Compound  Space group  Theory  Remark  Result  experiment
orthorhombic Ag2SiS3  Cmc21, #36  HSE06  -  density 4.357 g/cm³; mean distance to the nearest neighbour 2.246 Å; lattice constant a 11.74 Å; lattice constant b 7.026 Å; lattice constant c 6.283 Å; mean distance from Si to its 4 nearest neighbours 2.146 Å  Ag2SiS3 (monoclinic, P21/c): density = 4.3988 g/cm³ (calculated from X-ray cell)
monoclinic Ga3GdO6  C2/m, #12  PBEsol  -  density 6.143 g/cm³; mean distance to the nearest neighbour 1.905 Å; lattice constant a 11.13 Å; lattice constant b 3.366 Å; lattice constant c 6.997 Å; β of the conventional cell 107.6 °  -
tetragonal AlAgSiSe4  I-4, #82  HSE06  -  density 4.569 g/cm³; mean distance to the nearest neighbour 2.358 Å; lattice constant a 5.834 Å; lattice constant c 10.22 Å; mean distance from Se to its 3 nearest neighbours 2.455 Å  -
triclinic ReAgKBr5Cl  P1, #1  r2SCAN  -  density 4.391 g/cm³; mean distance to the nearest neighbour 2.581 Å; lattice constant a 6.825 Å; lattice constant b 6.953 Å; lattice constant c 6.973 Å; mean distance from Cl to its nearest neighbour 2.364 Å  -
orthorhombic CrVCaB6  Imm2, #44  r2SCAN  -  density 4.086 g/cm³; mean distance to the nearest neighbour 1.959 Å; lattice constant a 3.053 Å; lattice constant b 6.686 Å; lattice constant c 8.277 Å; mean distance from Cr to its 10 nearest neighbours 2.181 Å  -
monoclinic Pd3Ni5B4  Cm, #8  r2SCAN  -  density 8.640 g/cm³; mean distance to the nearest neighbour 2.056 Å; lattice constant a 7.930 Å; lattice constant b 6.315 Å; lattice constant c 6.186 Å; β of the conventional cell 125.5 °  -
monoclinic Ga2Zr4BC  P2/m, #10  r2SCAN  -  density 6.309 g/cm³; mean distance to the nearest neighbour 2.484 Å; mean distance from C to its 6 nearest neighbours 2.330 Å; mean distance from B to its 6 nearest neighbours 2.365 Å  -
NaCu3ZrTeSeS2  Cm  HSE06  -  density 4.594 g/cm³; mean distance to the nearest neighbour 2.478 Å; lattice constant a 8.113 Å; lattice constant b 8.703 Å; lattice constant c 5.902 Å; β of the conventional cell 93.03 °  -
monoclinic Ga3NaK2Te6  C2/m, #12  r2SCAN  -  density 4.945 g/cm³; mean distance to the nearest neighbour 2.974 Å; lattice constant a 7.217 Å; lattice constant b 12.48 Å; lattice constant c 8.365 Å; β of the conventional cell 106.4 °  -
orthorhombic Mo5CrZrP4  Amm2, #38  PBEsol  -  density 7.866 g/cm³; mean distance to the nearest neighbour 2.442 Å; lattice constant a 3.259 Å; lattice constant b 7.398 Å; lattice constant c 13.08 Å; mean distance from Cr to its 4 nearest neighbours 2.394 Å  -
Ba9Bi2AsO3  P-3m1  r2SCAN  -  density 6.265 g/cm³; mean distance to the nearest neighbour 2.917 Å; lattice constant a 7.635 Å; lattice constant c 9.327 Å; mean distance from Bi to its 12 nearest neighbours 3.828 Å; mean distance from As to its 12 nearest neighbours 3.788 Å  -
monoclinic Mg2Cu4SiGeSe3S5  Cm, #8  HSE06  -  density 4.086 g/cm³; mean distance to the nearest neighbour 2.281 Å; lattice constant a 10.65 Å; lattice constant b 7.797 Å; lattice constant c 7.839 Å; β of the conventional cell 90.31 °  -
NaLiBa2Nb4O12  I4/mmm  r2SCAN  -  density 5.544 g/cm³; lattice constant a 8.031 Å; lattice constant c 8.063 Å; mean distance from Na to its 12 nearest neighbours 2.856 Å; mean distance from Li to its 12 nearest neighbours 2.841 Å  -
orthorhombic ordered Mg0.5Cd2.5Ga  Amm2, #38  PBEsol  -  density 7.417 g/cm³; mean distance to the nearest neighbour 2.925 Å; lattice constant a 9.217 Å; lattice constant b 3.087 Å; lattice constant c 11.42 Å; mean distance from Mg to its 12 nearest neighbours 3.105 Å  -
triclinic In8Ag3CuAu2  P1, #1  r2SCAN  -  density 9.227 g/cm³; mean distance to the nearest neighbour 2.792 Å; lattice constant a 6.882 Å; lattice constant b 7.111 Å; lattice constant c 7.160 Å; mean distance from Ag to its 10 nearest neighbours 2.902 Å  -
monoclinic V4GaIn3O16  C2, #5  HSE06  -  density 5.685 g/cm³; mean distance to the nearest neighbour 1.813 Å; lattice constant a 9.304 Å; lattice constant b 11.24 Å; lattice constant c 6.641 Å; β of the conventional cell 132.7 °  -
monoclinic AgAu3Pt5Pd2  Cm, #8  r2SCAN  -  density 17.82 g/cm³; mean distance to the nearest neighbour 2.776 Å; lattice constant a 14.54 Å; lattice constant b 3.996 Å; lattice constant c 6.222 Å; β of the conventional cell 103.4 °  -
rhombohedral Ni9TiZrY  R3m, #160  r2SCAN  -  density 8.048 g/cm³; mean distance to the nearest neighbour 2.465 Å; lattice constant a 4.800 Å; lattice constant c 23.46 Å; mean distance from Zr to its 16 nearest neighbours 2.868 Å; mean distance from Ti to its 16 nearest neighbours 2.860 Å  -
orthorhombic Ag4ScCaSrGe3  I212121, #24  r2SCAN  -  density 6.281 g/cm³; mean distance to the nearest neighbour 2.761 Å; lattice constant a 6.008 Å; lattice constant b 6.008 Å; lattice constant c 24.08 Å; mean distance from Ca to its 12 nearest neighbours 3.316 Å  -
Ti4NbMo3Fe4  P2/m  r2SCAN  -  density 7.545 g/cm³; mean distance to the nearest neighbour 2.547 Å; lattice constant a 5.138 Å; lattice constant b 5.143 Å; lattice constant c 6.627 Å; β of the conventional cell 90.06 °  -
Ti3NbAl12  Im-3m  r2SCAN  -  density 3.750 g/cm³; mean distance to the nearest neighbour 2.786 Å; lattice constant a 7.917 Å; mean distance from Ti to its 12 nearest neighbours 2.794 Å; mean distance from Nb to its 12 nearest neighbours 2.814 Å  -
monoclinic Pb4SnSe5S  C2/m, #12  r2SCAN  -  density 7.130 g/cm³; mean distance to the nearest neighbour 2.814 Å; lattice constant a 13.11 Å; lattice constant b 6.047 Å; lattice constant c 8.552 Å; β of the conventional cell 109.3 °  -
tetragonal Pt2NiFe2V  I4mm, #107  PBEsol  -  density 13.31 g/cm³; mean distance to the nearest neighbour 2.594 Å; lattice constant a 3.706 Å; lattice constant c 22.22 Å; mean distance from Pt to its 12 nearest neighbours 2.629 Å; mean distance from Ni to its 12 nearest neighbours 2.602 Å  -
orthorhombic Sn2Cr  Fddd, #70  PBEsol  not the ground state  density 7.819 g/cm³; mean distance to the nearest neighbour 2.776 Å; lattice constant a 5.871 Å; lattice constant b 9.136 Å; lattice constant c 9.167 Å; mean distance from Sn to its 10 nearest neighbours 3.088 Å  -